Simulation summary

[PET-OMat-S (machine-learned potential)] La₃RuAl [Fmmm]: ΔE_f = -0.29 eV per atom
[DFT (PBEsol)] Pb₃ZnS₄ [P4̄3m], on the lattice of Pb3ZnSe4: median energy of optical transitions = 3.919 eV
[MACE-MPA-0 (machine-learned potential)] Sr₂SnSb₂ [Cmc2₁]: average volume per atom = 35.2 Å3/atom
[B1WC] AgBC4N4 [P-43m]: theoretical minimum direct energy gap = 5.920 eV
[mBJ] Rb₂PdH₆ [Fm3̄m], -0.5% biaxial strain in the (001) plane: theoretical minimum direct energy gap = 5.020 eV
[PBEsol+DMFT] CdZnTiSe4 [I-4]: largest lasting magnetic moment of any d shell in the paramagnetic regime = 0.000 μ_B, highest instantaneous on-site magnetic moment of the d electrons = 1.478 μ_B
[DFT-LDA] Cr₃AgSe₈ [C2/m]: near-Fermi-level density of states (DOS, window half-width ≈ 0.4 eV) = 0.425 states/eV per atom, spin polarization P close to the Fermi level = 32.98 %, maximum site-projected spin moment = 2.887 μ_B
[DFT (PBEsol)] Ca₅Ir₃S₁₂ [P6̄2m], +0.8% uniaxial strain along [1-100]: near-Fermi-level density of states (DOS, window half-width ≈ 0.4 eV) = 0.602 states/eV per atom, energy relative to the unstrained structure = 0.168 meV per atom, longitudinal stress in uniaxial tension (+) or compression (−) = 0.253 GPa